| Crystal | Symmetry | Case | Method | Remark | Result | lab value |
|---|---|---|---|---|---|---|
| Ga2TeS | - | neutral S vacancy in a sheet, 48-atom cell | DFT-LDA | - | calculated largest E_g near the Fermi energy 0.708 eV; calculated energy separation between the highest filled and lowest empty states 0.708 eV | - |
| Be3 O4 Zn1 | #121 | Al on the Zn site, 1 out of 4 | DFT (r2SCAN) | - | calculated largest E_g near the Fermi energy 5.068 eV; calculated energy separation between the highest filled and lowest empty states 0.000 eV | - |
| rutile tin dioxide | #136 | Be on the Sn site, 1 out of 16 | hybrid DFT (HSE06) | doubtful: two programs disagree under PBEsol | calculated largest E_g near the Fermi energy 1.931 eV; total spin moment per cell 2 μB; maximum spin magnetic moment on a single atom 0.852 μB | undoped SnO2 (P42/mnm): band gap = 3.6 eV (bulk) |
| Ge4 Ni1 Pt3 Ti4 | #38 | - | DD-r2SCANH | - | calculated largest E_g near the Fermi energy 1.082 eV; calculated energy separation between the highest filled and lowest empty states 1.082 eV | - |